Compound  Space group  Case  Functional  Dissolution energy of bismuth [eV]  E_sol(Bi) at the solubility limit [eV]  Change in crystal volume on incorporating a single bismuth impurity [Å3]
τ-Co21Al2B6  -  bismuth dissolved at low concentration  r²SCAN  1.58  1.58  8.6
monoclinic Hf2Zr2N3  C2/m, #12  bismuth dissolved at low concentration  r²SCAN  4.46  5.32  11.0